Task: estimate the DD-r2SCAN result for substitutional Re on the Hf site (Re_{Hf}) in monoclinic HfO₂ (total magnetization (μB): 0 for q = +3, 1 for q = +2) (remark: such values missed their lab check).
Answer: vertical emission energy if radiative (electron capture at charge +3) 4.11 eV and vertical photoionization energy (electron release from charge +2) 5.97 eV